With r2SCAN-D4//ωB97X-D3(BJ), we obtain for the gas-phase dissociation SbEt2 → SbEt + C2H5 (remark: not checked against measurements) a bond dissociation energy at 0 K of 1.91 eV.